Simulation summary

According to DFT-r2SCAN, substitutional P on the B site at the B-core 90° Shockley partial in BAs (boron arsenide) [F-43m, no. 216] (Burgers vector 1/6⟨112⟩, line along ⟨110⟩, glide plane (111), core structure: glide set, with the double-period reconstruction, one defect per 13.5 Å of line) has a nearest-neighbour distance of P in the bulk, charge state +2 of 2.29 Å and a q_Löwdin(P), bulk, defect charge +2 of 0.20 e.